{"formula": "β-Al0.75Ga1.25O3/β-Al1.5Ga0.5O3 on β-Al0.75Ga1.25O3(001)", "xc": "a dielectric-dependent hybrid+SOC", "conduction band step from the first layer to the second layer [eV]": 0.669, "calculated E_g(first layer) [eV]": 5.94, "calculated E_g(second layer) [eV]": 6.83}
{"formula": "Si0.46875Ge0.4375Sn0.09375/Si1−xGex (x = 0.28125), pseudomorphic on Si(001)", "xc": "HSE06+SOC", "conduction band step from the first layer to the second layer [eV]": -0.0323, "valence band step from the second layer to the first layer [eV]": 0.501, "calculated E_g(first layer) [eV]": 0.446, "calculated E_g(second layer) [eV]": 0.915}
{"formula": "GaAs/AlAs, pseudomorphic on AlAs0.3125P0.6875(110)", "xc": "HSE06+SOC", "conduction band step from the first layer to the second layer [eV]": -0.381, "valence band step from the second layer to the first layer [eV]": 0.578, "calculated E_g(first layer) [eV]": 1.44, "calculated E_g(second layer) [eV]": 1.64, "expt.": "the interface of AlAs with GaAs: valence band offset = 0.4 eV (in size, (110) face, GaAs grown on AlAs, approximate, XPS); the interface of GaAs with AlAs: conduction band offset = 0.29 eV (AlAs's edge is the higher, 300 K)"}
{"formula": "Al0.0625Ga0.9375As0.375P0.625/InxAl1−xP (x = 0.0625), pseudomorphic on GaAs(001)", "xc": "HSE06+SOC", "conduction band step from the first layer to the second layer [eV]": -0.451, "valence band step from the second layer to the first layer [eV]": 0.666, "calculated E_g(first layer) [eV]": 1.71, "calculated E_g(second layer) [eV]": 1.92}
{"formula": "β-Al0.75In0.5Ga0.75O3/β-Ga2O3, pseudomorphic on β-Ga2O3(001)", "xc": "a dielectric-dependent hybrid+SOC", "conduction band step from the first layer to the second layer [eV]": -0.0611, "calculated E_g(first layer) [eV]": 4.99, "calculated E_g(second layer) [eV]": 5.04}
{"formula": "AlAs0.625P0.375/AlAs on GaAs(001)", "xc": "HSE06+SOC", "conduction band step from the first layer to the second layer [eV]": 0.166, "valence band step from the second layer to the first layer [eV]": -0.129, "calculated E_g(first layer) [eV]": 1.93, "calculated E_g(second layer) [eV]": 1.97}
{"formula": "GaAs0.5625P0.4375/GaAs on GaAs0.5P0.5(001)", "xc": "HSE06+SOC", "conduction band step from the first layer to the second layer [eV]": -0.250, "valence band step from the second layer to the first layer [eV]": -0.276, "calculated E_g(first layer) [eV]": 1.93, "calculated E_g(second layer) [eV]": 1.41}
{"formula": "K0.5Ag0.5NbO3/AgNbO3 on SrTiO3(001)", "xc": "a dielectric-dependent hybrid+SOC", "remark": "this method failed a lab check: barrier for electrons", "conduction band step from the first layer to the second layer [eV]": -0.0169}
{"formula": "CdS/CdS1−xSex (x = 0.3125), pseudomorphic on InP(001)", "xc": "HSE06+SOC", "conduction band step from the first layer to the second layer [eV]": -0.0492, "valence band step from the second layer to the first layer [eV]": -0.256, "calculated E_g(first layer) [eV]": 2.09, "calculated E_g(second layer) [eV]": 1.79}
{"formula": "InP/ZnS1−xTex (x = 0.625), pseudomorphic on InP(110)", "xc": "HSE06+SOC", "remark": "this method failed a lab check: barrier for electrons", "conduction band step from the first layer to the second layer [eV]": 0.516}
{"formula": "InxGa1−xAs (x = 0.375)/In0.3125Ga0.6875As0.375P0.625, pseudomorphic on In0.375Al0.625As(001)", "xc": "HSE06+SOC", "conduction band step from the first layer to the second layer [eV]": 0.360, "valence band step from the second layer to the first layer [eV]": 0.114, "calculated E_g(first layer) [eV]": 0.726, "calculated E_g(second layer) [eV]": 1.20}
{"formula": "Si1−xGex (x = 0.875)/In0.1875Al0.625Ga0.1875As, pseudomorphic on Ge(110)", "xc": "HSE06+SOC", "remark": "this method failed a lab check: barrier for electrons", "conduction band step from the first layer to the second layer [eV]": 0.211}
{"formula": "AlP/In0.125Al0.875As0.375P0.625 on AlP(001)", "xc": "HSE06+SOC", "conduction band step from the first layer to the second layer [eV]": 0.0601, "valence band step from the second layer to the first layer [eV]": -0.481, "calculated E_g(first layer) [eV]": 2.25, "calculated E_g(second layer) [eV]": 1.83}
{"formula": "AlAs/AlAs0.5P0.5 on AlAs0.5P0.5(001)", "xc": "HSE06+SOC", "conduction band step from the first layer to the second layer [eV]": -0.0805, "valence band step from the second layer to the first layer [eV]": 0.305, "calculated E_g(first layer) [eV]": 1.84, "calculated E_g(second layer) [eV]": 2.06}
{"formula": "PbZrxTi1−xO3 (x = 0.75)/Sr0.5Pb0.5Zr0.75Ti0.25O3, pseudomorphic on PbZr0.75Ti0.25O3(001)", "xc": "a dielectric-dependent hybrid+SOC", "remark": "this method failed a lab check: barrier for electrons", "conduction band step from the first layer to the second layer [eV]": 0.165}
{"formula": "Hg0.0625Mg0.9375S/Hg0.0625Zn0.9375S0.375Se0.4375Te0.1875 on Zn0.375Cd0.625S(001)", "xc": "HSE06+SOC", "conduction band step from the first layer to the second layer [eV]": -0.268, "valence band step from the second layer to the first layer [eV]": -1.56, "calculated E_g(first layer) [eV]": 3.80, "calculated E_g(second layer) [eV]": 1.97}